Simulation summary

We ran PBE+D3(BJ) on a nanosheet of 6H-cadmium(II) iodide (No. 164) (4 layers) and found that its conduction band minimum below the vacuum level is 4.04 eV.
We ran DFT-PBE on the wurtzite Si0.5Ge0.5(10-10) surface (No. 186) (10.1 Å film, hydrogen-capped) and found that its conduction band minimum below the vacuum level is 3.58 eV.
When the TaVO5(010) surface (No. 11) (3.7 Å film) is calculated with hybrid DFT (HSE06), the conduction band minimum below the vacuum level is 4.64 eV.
We ran DFT-PBEsol on the (101) surface of stishovite (SiO2) (P42/mnm) (6.8 Å film) and found that its conduction band minimum below the vacuum level is 2.65 eV. Experimentally, SiO2 (amorphous) has an electron affinity of 0.9 eV (300 K, approximate).